hcp Cd [P63/mmc], at 6 GPa
functional: r2SCAN meta-GGA
remark: doubtful: the k-mesh, or the interpolation on it, may be too coarse
change in volume: -10.85 %